First-principles data

With GGA-PBEsol, we obtain for phosphorus-site germanium (next to 8 K and 3 Rb) in ordered Rb$_{0.5}$K$_{2.5}$P [P3m1] (1-in-6 replacement) (remark: doubtful: the moment doesn't fit the electron count, so bands are partly filled on this k-mesh) a total magnetization of the cell of 1.111 Bohr magnetons and a maximum local spin moment of 0.538 Bohr magnetons. Calculations on thallium-site germanium in CoTlF$_6$ [R$\bar{3}$] (1-in-4 replacement) with r2SCAN+rVV10 yield a total magnetization of the cell of 15 Bohr magnetons. Calculations on a neutral missing sodium atom (site 1 of 2) in AuNa$_3$K$_2$O$_4$ [C2/m] (supercell size: 30 atoms) with r2SCAN+D3(BJ)-ATM yield a total magnetization of the cell of 1 Bohr magnetons and a maximum local spin moment of 0.146 Bohr magnetons. With r²SCAN, we obtain for aluminum-site silver in delafossite AlCuO$_2$ [R$\bar{3}$m] (1-in-16 replacement) a total magnetization of the cell of 2 Bohr magnetons and a maximum local spin moment of 0.604 Bohr magnetons. With r²SCAN, we obtain for a neutral Sb vacancy in Ga6P5Sb [P3m1] (48-atom cell) (remark: doubtful: the moment doesn't fit the electron count, so bands are partly filled on this k-mesh) a total magnetization of the cell of 1.222 Bohr magnetons and a maximum local spin moment of 0.130 Bohr magnetons. Calculations on silicon-site gold in thortveitite-type Lu$_2$Si$_2$O$_7$ (1-in-6 replacement) with OFR2 yield a total magnetization of the cell of 1 Bohr magnetons and a maximum local spin moment of 0.431 Bohr magnetons. With GGA-PBEsol, we obtain for Co substituting for Mg (site 1 of 2) in Mg3V2O8 [Cmce] (1 in 6) a total magnetization of the cell of 3 Bohr magnetons and a maximum local spin moment of 2.442 Bohr magnetons. With GGA-PBEsol, we obtain for neutral lithium in an interstitial position in SrGeN$_2$ [P2$_1$/c] (supercell size: 32 atoms) a total magnetization of the cell of 1 Bohr magnetons and a maximum local spin moment of 0.186 Bohr magnetons. Calculations on neutral antisite phosphorus on the chromium sublattice in CrPO$_5$ [Cc] (supercell size: 28 atoms) with PBEsol+U yield a total magnetization of the cell of 3 Bohr magnetons and a maximum local spin moment of 1.270 Bohr magnetons. With GGA-PBEsol, we obtain for oxygen-site chlorine (1-fold site) in ordered Ba$_{0.5}$Sr$_{0.5}$SO$_4$ [P$\bar{3}$m1] (1-in-24 replacement) a total magnetization of the cell of 1 Bohr magnetons and a maximum local spin moment of 0.269 Bohr magnetons. Calculations on a neutral K vacancy in K2MnI5 [I4mm] (32-atom cell) with GGA-PBEsol yield a total magnetization of the cell of 15 Bohr magnetons and a maximum local spin moment of 3.646 Bohr magnetons. With r2SCAN+D3(BJ), we obtain for C substituting for N in Ba2NH [R3m] (1 in 7) a total magnetization of the cell of 1 Bohr magnetons and a maximum local spin moment of 0.338 Bohr magnetons.